Simulation summary

A (001)-oriented slab of Ag5Sc6Sn (~7 Å thick ({110} of the parent cubic lattice), outermost Ag replaced by Cu) was studied in r2SCAN, where its work function equals 3.51 eV.

Within HSE12, BIrNSr(100) surface in P4/nmm, tetragonal (thickness t = 5.6 Å) is found to have a work function of 3.71 eV.

Cu5Ru(100) surface in C2/m, monoclinic (thickness t = 15.4 Å) was studied in PBEsol, where its work function equals 4.85 eV.

Within PBEsol, Ir5Mn(010) surface in Cmmm, orthorhombic (thickness t = 5.7 Å) is found to have a work function of 5.36 eV.

Cu3O6Sr2Y(101) surface in P4/mmm, tetragonal (thickness t = 7.1 Å) was studied in PBEsol, where its work function equals 3.46 eV.

Within optB88-vdW, a (100)-oriented slab of GeRu2Ta (with a thickness of about 8 Å, orientation given in the ordered crystal's own axes) is found to have a work function of 4.72 eV.

ytterbium hexaboride(110) surface in Pm-3m, cubic (thickness t = 5.8 Å) was studied in r2SCAN, where its work function equals 5.28 eV. In the lab, YbB6 (Pm-3m) shows a work function of 3.13 eV (thermionic).

AgSr2(101) surface in I4/mcm, tetragonal (thickness t = 15.8 Å) was studied in v2-sregTM, where its work function equals 2.64 eV.